Calculations on a Zn atom (neighbours O at 1.97, 2.05, 2.05 and 2.09 Å; H at 1.72 Å; nearest metal In at 2.91 Å; 1.72 Å from the defect) at interstitial H (charge -1; as H on metal; nearest metals Zn at 1.7 Å, In at 1.8 Å, Zn at 2.8 Å, In at 2.8 Å and Ga at 2.9 Å) in a-InGaZnO4 with HSE06 on r2SCAN geometries (remark: such values missed their lab check; a learned potential made the glass; usually not the lowest form at this charge) yield a quadrupole coupling C_Q of ⁶⁷Zn of 21.1 MHz and a field-gradient asymmetry η of 0.75.